When Hf3N4Sc2 (P-3m1) is calculated with r2SCAN+SOC, the DOS within ~0.4 eV of EF is 0.292 states/eV per atom.